Simulation summary

hybrid DFT (HSE06) gives the Y<sub>Al</sub>-v<sub>N</sub> complex in aluminium nitride (AlN) (energetically preferred configuration in each charge state) (remark: the spin is unsure; not checked against measurements) an ε(0/-1) − E<sub>VBM</sub> at ΔV/V = -1.5% (hydrostatic) of 4.404 eV, an ε(0/-1) − E<sub>VBM</sub> at ΔV/V = +1.5% (hydrostatic) of 4.334 eV, a CTL (0/-1) referenced to the valence band edge, -2% in-plane biaxial strain on (001) of 4.701 eV, a CTL (0/-1) referenced to the valence band edge, +2% in-plane biaxial strain on (001) of 4.036 eV, a CTL (0/-1) from the valence band edge at -1% strain, [100] uniaxial loading, most favourable orientation of 4.470 eV and a CTL (0/-1) from the valence band edge at +1% strain, [100] uniaxial loading, most favourable orientation of 4.304 eV.
hybrid DFT (HSE06) gives the N<sub>C</sub>-N<sub>C</sub> complex in 4H-carborundum (P6<sub>3</sub>mc, #186) (energetically preferred configuration in each charge state) (remark: the pair may not be bound; its two charges lie on unlike sites or axes; not checked against measurements) an ε(+1/0) − E<sub>VBM</sub> at ΔV/V = -1.5% (hydrostatic) of 2.840 eV, a CTL (+1/0) referenced to the valence band edge, -2% in-plane biaxial strain on (001) of 2.929 eV and a CTL (+1/0) from the valence band edge at -1% strain, [100] uniaxial loading, most favourable orientation of 2.713 eV.
hybrid DFT (HSE06) gives Al on Si's site next to F on O's site in alpha-quartz SiO2 (P3221) (in its lowest form at each charge) (remark: the pair may not be bound; its two charges lie on unlike sites or axes; not checked against measurements) an ε(0/-2) − E<sub>VBM</sub> at ΔV/V = -1.5% (hydrostatic) of 6.693 eV, an ε(0/-2) − E<sub>VBM</sub> at ΔV/V = +1.5% (hydrostatic) of 6.673 eV, a CTL (0/-2) referenced to the valence band edge, -2% in-plane biaxial strain on (001) of 6.706 eV, a CTL (0/-2) referenced to the valence band edge, +2% in-plane biaxial strain on (001) of 6.636 eV, a CTL (0/-2) from the valence band edge at -1% strain, [100] uniaxial loading, most favourable orientation of 6.686 eV and a CTL (0/-2) from the valence band edge at +1% strain, [100] uniaxial loading, most favourable orientation of 6.658 eV.